A neutral Au-on-Zn antisite in Au4ZnGe (Fddd) (36-atom cell) was studied in GGA-PBEsol, where its electronic DOS in a window of about ±0.4 eV centered on the Fermi energy equals 0.366 states/eV per atom. ScInAlN<sub>3</sub> (C2/c, #15) was studied in HISS, where its calculated bandgap equals 3.74 eV.